{"compound": "triclinic C17H14N4OS", "space_group": "P-1", "method": "r2SCAN+rVV10", "formation energy per atom [eV per atom]": -0.02}
{"compound": "rhombohedral Na4Tl3CoO8", "space_group": "R-3m", "method": "DFT (r2SCAN)", "r2SCAN band gap before spin-orbit correction [eV]": 1.09}
{"compound": "tetragonal Rh2GaSn", "space_group": "P4/mmm", "method": "DFT (r2SCAN)", "electric field gradient Vzz at Rh [×10²¹ V/m²]": 0.45, "EFG asymmetry parameter η at the Rh site": 0.00, "electric field gradient Vzz at Ga [×10²¹ V/m²]": -0.54, "EFG asymmetry parameter η at the Ga site": 0.00, "Ga NQCC (absolute value) [MHz]": 2.24, "Ga NQR frequency ν_NQR (highest line) [MHz]": 1.12}
{"compound": "trigonal HgTiVI6", "space_group": "P312", "method": "r2SCAN+U+rVV10", "magnetization [T]": 0.099}
{"compound": "tetragonal Mg3ZrCd4", "space_group": "P4/mmm", "method": "DFT (r2SCAN)", "C_abs/V of a small sphere in water (400–700 nm) [μm²/μm³]": 13, "C_abs/V of a small sphere in water (700–1350 nm) [μm²/μm³]": 4.1}
{"compound": "tetragonal Mg2ZnCrN4", "space_group": "I-42m", "method": "r2SCAN shifted to the HSE06 gap", "computed absorption onset energy minus bandgap [eV]": 0.92, "direct absorption onset at α = 10 μm⁻¹ [eV]": 2.87, "coefficient of direct absorption for 589 nm light [per μm]": 0.00, "ideal solar conversion efficiency of a 0.5 micron thick PV cell without phonon-assisted absorption [%]": 4.1}
{"compound": "tetragonal CuBeAsO4", "space_group": "I-4", "method": "DFT (r2SCAN)", "V/N [Å^3/atom]": 11.1}
{"compound": "tetragonal Pd7Ge2Sb", "space_group": "I4/mmm", "method": "DFT (r2SCAN)", "electric field gradient Vzz at Ge [×10²¹ V/m²]": -1.39, "EFG asymmetry parameter η at the Ge site": 0.00, "Ge NQCC (absolute value) [MHz]": 6.58, "Ge NQR frequency ν_NQR (highest line) [MHz]": 1.10, "electric field gradient Vzz at Sb [×10²¹ V/m²]": 0.62, "EFG asymmetry parameter η at the Sb site": 0.00}